First-principles data

* SiCl3CH3 adsorbed on Si-terminated C54-TiSi2(111): detailed balance with unit sticking on optB88-vdW//rev-vdW-DF2 (remark: the same calculation in rev-vdW-DF2 missed its lab check on binding energies) log₁₀ of the desorption rate coefficient in s⁻¹ at 200 °C 11.4, log₁₀ of the desorption rate coefficient in s⁻¹ at 300 °C 12.1, log₁₀ of the desorption rate coefficient in s⁻¹ at 400 °C 12.6